- Ag<sub>3</sub>AlB<sub>8</sub> in #191, constrained to the Mg<sub>3</sub>AlB<sub>8</sub> lattice: r2SCAN+rVV10 calculated band gap 0.00 eV
- Cu<sub>2</sub>AlGaO<sub>4</sub> in #164, 1/1 SL: revTPSS (remark: doubtful: it includes the strain energy of another functional's geometry) formation energy -1.67 eV/atom
- Ge<sub>3</sub>Sn<sub>3</sub>C<sub>2</sub> in #8: PET-OMat-S (machine-learned potential) shear modulus (Hill average) 35.25 GPa, Young's modulus (Hill average) 90.88 GPa, Poisson's ratio (Hill average) 0.289, Vickers hardness (empirical estimate) 5.323 GPa, longitudinal speed of sound in a polycrystal 4.474 km/s, transverse speed of sound in a polycrystal 2.437 km/s
- CaTlInBr2Cl2 in Cm: DFT-r2SCAN density 4.228 g/cm³, mean distance to the nearest neighbour 2.884 Å, lattice constant a 13.64 Å, lattice constant b 4.173 Å, lattice constant c 9.055 Å, β of the conventional cell 116.0 °
- Na2HgTe2 in P21/m, on the lattice of In2HgTe2: DFT-r2SCAN calculated band gap 0.00 eV
- ScTiMn<sub>4</sub> in #216: PET-OMat-S (machine-learned potential) longitudinal speed of sound in a polycrystal 5.603 km/s, transverse speed of sound in a polycrystal 2.127 km/s, elastic Debye temperature 303.6 K
- CaAg<sub>4</sub>P<sub>2</sub> in #65, 2.5 GPa: DFT-PBEsol volume 17.3 Å³/atom
- Ca<sub>2</sub>Sn<sub>3</sub>O<sub>8</sub> in #12: DFT-r2SCAN formation energy -2.34 eV/atom
- KB3S5 in P1, +2.4% uniaxial strain along [010]: DFT-HSE06 (remark: without LO-TO splitting) highest zone-center phonon frequency 983 cm-1
- Rh<sub>5</sub>Sn in #65: DFT-PBEsol elastic Debye temperature 407.7 K
- Cd<sub>3</sub>ZnS<sub>3</sub>Te in #160: LC-ωPBE elastic constant C33 111.1 GPa, elastic constant C44 19.53 GPa, Poisson's ratio (Hill average) 0.351, longitudinal speed of sound in a polycrystal 4.317 km/s, transverse speed of sound in a polycrystal 2.069 km/s, elastic Debye temperature 236.7 K
- In<sub>2</sub>Al<sub>3</sub>N<sub>5</sub> in #160: DFT-PBEsol formation energy -0.76 eV/atom
- AgNb3O8 in C2/c: DFT-PBEsol mean electron effective mass 1.57 m_e
- Rb<sub>2</sub>TeCl<sub>4</sub>I<sub>2</sub> in #87: B3LYP calculated band gap 2.93 eV
- Co<sub>4</sub>Pd in #12: DFT-PBEsol lattice constant a 4.317 Å, lattice constant b 12.81 Å, lattice constant c 2.546 Å, density 9.988 g/cm³, mean distance to the nearest neighbour 2.408 Å, mean distance from Pd to its 12 nearest neighbours 2.586 Å
- In<sub>2</sub>Al<sub>3</sub>P<sub>5</sub> in #160: DFT-PBEsol static dielectric constant 11.7